{"formula": "CuAgZnBr4 (copper silver zinc bromide)", "sg": "P1", "case": "P1 atomic arrangement with 50% mixed pairs", "xc": "r2SCANh", "remark": "doubtful: it includes the strain energy of another functional's geometry", "energy per atom referenced to the P222 atomic arrangement [meV per atom]": 21.06}